formula & space group & theory & result & lab value \\
\hline
rhombohedral BiAlO3 & R-3 & PBE & ρ 5.888 g/cm³; average distance from each atom to its closest neighbor 1.955 Å; cell length a 5.045 Å; cell parameter along the c axis 21.80 Å; average distance from the Bi site to its 6 nearest neighbors 2.725 Å & BiAlO3 (perovskite, R3c): density 8.201 g/cm³ (from unit-cell volume) \\
tetragonal SrTi2SnS6 & P4/mmm & PBEsol & ρ 3.959 g/cm³; average distance from each atom to its closest neighbor 2.540 Å; cell length a 4.698 Å; cell parameter along the c axis 9.398 Å; average distance from the Sr site to its 12 nearest neighbors 3.345 Å & - \\
monoclinic In3BP2As2 & Cm & PBE & ρ 5.008 g/cm³; average distance from each atom to its closest neighbor 2.333 Å; cell length a 13.36 Å; cell length b 4.012 Å; cell parameter along the c axis 7.104 Å; ∠(a, c) of the conventional cell 98.94 deg & - \\
orthorhombic ordered Sn2.5Ge0.5C2 & Imm2 & r2SCAN & ρ 6.534 g/cm³; average distance from each atom to its closest neighbor 2.238 Å; cell length a 3.694 Å; cell length b 18.72 Å; cell parameter along the c axis 5.250 Å; mean distance between the Sn site and its first-shell neighbors 2.222 Å & - \\
Ru5Ni & P-6m2 & PBEsol & ρ 12.07 g/cm³; average distance from each atom to its closest neighbor 2.581 Å; cell length a 2.675 Å; cell parameter along the c axis 12.52 Å; average distance from the Ni site to its 12 nearest neighbors 2.614 Å & - \\
cubic Li3Cu & Pm-3m & PBE & ρ 2.314 g/cm³; average distance from each atom to its closest neighbor 2.776 Å; cell length a 3.927 Å; average distance from the Li site to its 12 nearest neighbors 2.776 Å & - \\
monoclinic PdWS2Se2 & Cm & rVV10 & ρ 6.759 g/cm³; average distance from each atom to its closest neighbor 2.439 Å; cell length a 12.98 Å; cell length b 3.402 Å; cell parameter along the c axis 6.198 Å; ∠(a, c) of the conventional cell 113.1 deg & - \\
hexagonal MoSnTe4 & P-6m2 & rev-vdW-DF2 & ρ 7.146 g/cm³; average distance from each atom to its closest neighbor 2.912 Å; cell length a 3.619 Å; cell parameter along the c axis 14.85 Å; average distance from the Sn site to its 6 nearest neighbors 3.076 Å & - \\